Calculated properties

- bare AlAs(110) surface, neutral Sb atom on As's site, surface supercell of 1.36 nm²: r2SCAN+rVV10 net atomic charge of Sb from Bader analysis, top layer -1.65 e, Bader charge of Sb in the second atomic layer -1.92 e, third-layer Sb Bader charge -1.93 e, net Bader charge on the Sb atom, fourth atomic layer -1.93 e, net atomic charge of Sb from Bader analysis, sixth layer -1.95 e